Computed values

NiNaSi(001) (space group P4/nmm, #129), nonmagnetic calculation / r2SCAN+rVV10 / surface formation energy 0.3 J/m²
Cd2As3Cl (space group C2/c, #15) / r2SCAN+rVV10 / density 5.35 g cm⁻³ / energy above the convex hull of competing phases 10 meV per atom / cohesive energy (E_coh) 2.64 eV per atom
NiBaAs (space group P2_13, #198) / PBEsol / magnetization M 0.0 μB per atom
LaSrNaF6 (space group P3, #143) / r2SCAN / density 4.75 g cm⁻³ / energy above the convex hull of competing phases -14 meV per atom / cohesive energy (E_coh) 5.43 eV per atom
AlAu2(111) (space group Fm-3m, #225) / r2SCAN+rVV10 / surface formation energy 1.1 J/m²
PbGeF6 (space group R-3, #148) / r2SCAN / V/N 13 Å³/atom
Si: silicon with 2 B added and 3 Si removed, in charge state −1, structure 96c0c8 / PBEsol / energy relative to the starting structure -0.07 eV
ThBi2CaO6 (space group P-1, #2) / r2SCAN / magnetization M 0.0 μB per atom